DFT results

We ran GGA-PBEsol on the band of the torsion of OH bonded to Ga (one mode per cell) at the reacting site before the step O-ZrCl3* + H2O → O-ZrCl2(OH)* + HCl (earlier: ZrCl4 binds at O-H and loses Cl as HCl) on amorphous InGaZnO4 with 6.9 OH per nm² (1.2 nm² cell) (remark: not checked against measurements; one small patch, and a learned potential made the glass; other bonds also changed, which the equation doesn't show) and found that its infrared intensity per cell for polarization perpendicular to the surface is 12 km/mol.

When the band of the bend of OH bonded to two Hf (the 2nd highest in wavenumber of 4 such; 2 modes per cell) at the reacting site after the step (O)2HfCl2* + H2O → (O)2HfCl(OH)* + HCl (earlier: HfCl4 binds at O-H and loses Cl as HCl, then the grafted group loses Cl as HCl to another O-H) on hydroxylated m-HfO2(-111) with 2.3 terminal and 2.3 bridging OH groups per nm² (1.3 nm² surface cell) is calculated with GGA-PBEsol (remark: not checked against measurements; the product may have lower forms), the infrared intensity per cell for polarization perpendicular to the surface is 40 km/mol.

When the band of the antisymmetric Si-C stretch of CH3 bonded to Si (mixed with the rock of CH3 bonded to Si; skeletal bend at Si bonded to two C, N and O; the higher in wavenumber of 2 such; one mode per cell) at the reacting site after the step SiMe2(NMe2)2 → SiMe2(NMe2)* + NMe2* on clean alpha-Al2O3 (0001) (1.4 nm² surface cell) is calculated with GGA-PBEsol (remark: not checked against measurements; other bonds also changed, which the equation doesn't show; the product may have lower forms; rough, from few k-points), the in-plane IR intensity per cell (x + y) is 240 km/mol.

When the band of the O-H stretch of hydrogen-bonded OH bonded to Si (the higher in wavenumber of 2 such; one mode per cell) at the reacting site before the step Sn-O-H* + HfCl4 → Sn-O-HfCl3* + HCl (earlier: SnCl4 binds at O-H and loses Cl as HCl, then H2O replaces the grafted group's Cl with OH, releasing HCl (three times)) on (101) surface of α-cristobalite SiO2 with 4.9 Q³ silanols/nm² (1.6 nm² surface cell) is calculated with GGA-PBEsol (remark: not checked against measurements), the infrared intensity per cell for polarization perpendicular to the surface is 320 km/mol.

When the band of the Si-H stretch of SiH3 bonded to C (the lower in wavenumber of 2 such; 2 modes per cell) at the reacting site after the step SiH4(g) → SiH3* + H* (at the two atoms of one dimer (bare Si and bare C)) on clean Si(001)-2×1 (2.4 nm² cell) is calculated with GGA-PBEsol (remark: not checked against measurements; another conformer than in r2SCAN+rVV10; the product may have lower forms; rough, from few k-points), the in-plane IR intensity per cell (x + y) is 380 km/mol.

We ran GGA-PBEsol on the band of the up-and-down vibration of H bonded to three Mo (mixed with the in-plane vibration of H bonded to three Mo; one mode per cell) at the reacting site before the step Cl* + H* → HCl (earlier: HCl dissociates at a bond to H) on bare Mo(110) surface (1.1 nm² surface cell) (remark: not checked against measurements) and found that its infrared intensity per cell for polarization perpendicular to the surface is 0.3 km/mol.

We ran GGA-PBEsol on the band of the N-H stretch of hydrogen-bonded NH bonded to two Si (the lower in wavenumber of 2 such; one mode per cell) at the reacting site after the step N-H* + SiHCl3 → N-SiHCl2* + HCl on β-Si3N4(0001) with 6.0 NH2/nm² and 6.0 NH/nm² (1.5 nm² surface cell) (remark: not checked against measurements; the product may have lower forms) and found that its infrared intensity per cell for polarization perpendicular to the surface is 100 km/mol.

We ran r2SCAN+rVV10 on the band of the S-H stretch of SH bonded to Ge (mixed with the S-H stretch of weakly hydrogen-bonded SH bonded to Ge; 2 modes per cell) at the reacting site before the step S-H* + Hf(NMe2)4 → S-Hf(NMe2)3* + HNMe2 on SH/H-terminated Ge(100)-(2×1) (one of each per dimer, all SH on the same side of the dimer row) (1.3 nm² surface cell) (remark: not checked against measurements) and found that its infrared intensity per cell for polarization perpendicular to the surface is 0.0 km/mol.

When the band of the antisymmetric C-H stretch of CH3 bonded to C (4 modes per cell) at the reacting site after the step ZnEt* → Zn* + Et* (earlier: ZnEt2 dissociates at its bond to Et) on bare Ru(0001) (1.0 nm² cell) is calculated with rev-vdW-DF2 (remark: not checked against measurements; the product may have lower forms), the infrared intensity per cell for polarization perpendicular to the surface is 5.9 km/mol.

We ran r2SCAN+rVV10 on the band of the wag of SH2 bonded to Zn (mixed with the rock of SH2 bonded to Zn; the higher in wavenumber of 2 such; one mode per cell) at the reacting site before the step S-H* + HfCl4 → S-HfCl3* + HCl on zinc-blende ZnS(110), with one H2S for each top Zn, a third of them split into SH and H (1.2 nm² cell) (remark: not checked against measurements) and found that its infrared intensity per cell for polarization perpendicular to the surface is 0.0 km/mol.

We ran r2SCAN+rVV10 on the band of the bend of OH bonded to Hf and two Zr (the lower in wavenumber of 2 such; one mode per cell) at the reacting site before the step O-H* + O-HfCl3* → (O)2HfCl2* + HCl (earlier: HfCl4 binds at O-H and loses Cl as HCl) on hydroxylated monoclinic ZrO2(-111), with 4.5 bridging OH per nm² (1.3 nm² cell) (remark: not checked against measurements) and found that its infrared intensity per cell for polarization perpendicular to the surface is 9.1 km/mol.

We ran r2SCAN+rVV10 on the band of the C-C stretch of CH bonded to two C and Pt (the 2nd highest in wavenumber of 3 such; one mode per cell) at the reacting site after the step Pt(MeCp)Me3 → C9H15Pt* + H* (Pt(MeCp)Me3 dissociates at a C-H bond of the ring's methyl) on bare Ir(111) surface (1.0 nm² surface cell) (remark: not checked against measurements; the product may have lower forms) and found that its infrared intensity per cell for polarization perpendicular to the surface is 4.2 km/mol.

When the band of the bend of OH bonded to Si (mixed with the Si-O stretch of OH bonded to Si; motion of the slab's own bonds; one mode per cell) at the reacting site before the step O-H* + SiMe3(NMe2) → O-SiMe3* + HNMe2 on Si0.5Ge0.5(100) in which the dimer Si carries OH and the dimer Ge carries H, alternating sides along the row (1.2 nm² surface cell) is calculated with GGA-PBEsol (remark: not checked against measurements; one random arrangement of the alloy), the infrared intensity per cell for polarization perpendicular to the surface is 2.6 km/mol.

We ran GGA-PBEsol on the band of the umbrella of CH3 bonded to Si (one mode per cell) at the reacting site after the step SiMe3(NMe2) → SiMe3* + NMe2* on bare W(110) surface (1.1 nm² surface cell) (remark: not checked against measurements; the product may have lower forms) and found that its infrared intensity per cell for polarization perpendicular to the surface is 1.6 km/mol.

We ran r2SCAN+rVV10 on the band of the symmetric Rh-C stretch of CH3 bonded to two Rh (one mode per cell) at the reacting site after the step OMe* → O* + CH3* (earlier: OMe is adsorbed alone) on bare Rh(111) surface (1.0 nm² surface cell) (remark: not checked against measurements; the product may have lower forms) and found that its infrared intensity per cell for polarization perpendicular to the surface is 0.2 km/mol.

When the band of the umbrella of CH3 bonded to N (mixed with the antisymmetric deformation of CH3 bonded to Si; 2 modes per cell) at the reacting site after the step SiMe3(NMe2) → SiMe3* + NMe2* on bare Ag(111) surface (1.2 nm² surface cell) is calculated with r2SCAN+rVV10 (remark: not checked against measurements; the product may have lower forms), the infrared intensity per cell for polarization perpendicular to the surface is 0.4 km/mol.